Computed values

| Compound | Space group | Functional | Mean distance from Bi to its 6 nearest neighbours [Å] | Mean distance from Sb to its 6 nearest neighbours [Å] |
|---|---|---|---|---|
| BiSb7P6Se2 | No. 8 | DFT (PBEsol) | 2.907 | 2.880 |